{"compound": "Zr4N3", "space_group": "R3m", "method": "MACE-MPA-0 (machine-learned potential)", "incompressibility [GPa]": 182}
{"compound": "Ag2 As1 In1 Se4", "space_group": "I-4", "method": "DFT-PBEsol", "directionally averaged hole effective mass (harmonic mean) [m0]": 0.801}